At the HSE06 hybrid DFT level, monoclinic Mn₃Ir₂Se₈ (C2/m, monoclinic) (remark: not the ground state) shows an average DOS within approximately ±0.4 eV of the Fermi level of 0.169 states/eV per atom, a spin polarization near the Fermi level of 83.57 % and a largest local spin magnetic moment μ_spin of 4.638 Bohr magnetons.

At the r2SCAN meta-GGA level, an In atom occupying a Ga lattice site (In_Ga) (next to 2 Co and 3 Ga) in tetragonal LaCoGa₆ (P4/mmm, tetragonal) (1 of 24 replaced) shows an average DOS within approximately ±0.4 eV of the Fermi level of 0.395 states/eV per atom.

According to GGA-PBEsol, orthorhombic PuZnPd (Imma, orthorhombic) has an average DOS within approximately ±0.4 eV of the Fermi level of 2.025 states/eV per atom, a spin polarization near the Fermi level of 67.50 %, a largest local spin magnetic moment μ_spin of 5.094 Bohr magnetons and a formation energy referenced to the Fd3̄m phases of PuZn₂ and PuPd₂ of -60.20 meV per atom.

According to r²SCAN+SOC, a Zn atom occupying an Ag lattice site (Zn_Ag) (next to 2 Ag, 6 Ca and 1 Sr) in orthorhombic SrCa₃Ag₄ (Pmm2, orthorhombic) (1 of 16 replaced) has an average DOS within approximately ±0.4 eV of the Fermi level of 0.548 states/eV per atom.

At the HSE06 hybrid DFT level, a Nb atom occupying a Mo lattice site (Nb_Mo) (site 2 of 2) in orthorhombic VMo₂TaS₈ (Pmm2, orthorhombic) (1 of 4 replaced) shows an average DOS within approximately ±0.4 eV of the Fermi level of 0.321 states/eV per atom.

At the HSE06 hybrid DFT level, orthorhombic NbFeP (Pnma, orthorhombic) shows an average DOS within approximately ±0.4 eV of the Fermi level of 0.214 states/eV per atom.

At the HSE06 hybrid DFT level, tetragonal In₅Sn₃ (P4/mmm, tetragonal) shows an average DOS within approximately ±0.4 eV of the Fermi level of 0.443 states/eV per atom.

At the HISS level, an As atom occupying a Si lattice site (As_Si) (5-fold site) in tetragonal Y₂NbIr₄Si₃ (P4̄m2, tetragonal) (1 of 12 replaced) shows an average DOS within approximately ±0.4 eV of the Fermi level of 0.430 states/eV per atom.

At the HISS level, a neutral Si vacancy (V_Si) in tetragonal YRh₂GaSi (P4/nmm, tetragonal) (30 atoms per supercell) shows an average DOS within approximately ±0.4 eV of the Fermi level of 0.390 states/eV per atom.

According to optB88-vdW, monoclinic PtPd₅ (C2/m, monoclinic) has an average DOS within approximately ±0.4 eV of the Fermi level of 1.707 states/eV per atom.

According to r2SCAN meta-GGA, a neutral Ni vacancy (V_Ni) (next to 6 Cu, 2 Ni and 4 Sn) in orthorhombic Ni₃Cu₃Sn₂ (Pmmm, orthorhombic) (32 atoms per supercell) has an average DOS within approximately ±0.4 eV of the Fermi level of 0.483 states/eV per atom.

According to r²SCAN+D3(BJ), As substituting for Te (site 5 of 7) in HfZr3SeTe7 (Pm) (1 in 14) has an average DOS within approximately ±0.4 eV of the Fermi level of 0.223 states/eV per atom.